1. OsGaTl (space group I4mm): r²SCAN volumetric mass density 14.36 g/cm³, average nearest-neighbor distance ⟨d_NN⟩ 2.648 Å, lattice constant a 3.306 Å
2. Cd2In3GaO8 (space group No. 166): GGA-PBEsol isotropic shear modulus μ (Hill approximation) 48.30 GPa, isotropic Young's modulus in the Voigt–Reuss–Hill (VRH) scheme 130.5 GPa, c11 227.8 GPa, c12 120.5 GPa, c13 99.00 GPa
3. Sc3N2 (space group No. 166): r²SCAN atomic volume 14 Å³/atom
4. CaMgAu2Zn (space group No. 22): r2SCAN+D3(BJ)-ATM+SOC atomic volume 20 Å³/atom
5. Cs2Al2Sb2S (space group No. 12): PET-OMAD-S (machine-learned potential) atomic volume 33 Å³/atom
6. Li3Ga (space group No. 225), on the lattice of Li3Au: r²SCAN (remark: doubtful: two programs disagree under PBEsol) electron-phonon resistivity at 300 K 13 micro-ohm cm
7. ordered Ga0.2In0.8N (space group No. 87): HSE atomic volume 12 Å³/atom
8. HfZrGeP (space group No. 160): r²SCAN (remark: doubtful) electron-phonon resistivity at 300 K 138 micro-ohm cm